With vdW-DF, we obtain for SnSiO4 in P312, trigonal (P312 atomic arrangement with 88% mixed pairs) (remark: doubtful: it includes the strain energy of another functional's geometry) a ΔE relative to the P63 configuration of -2.368 meV/atom.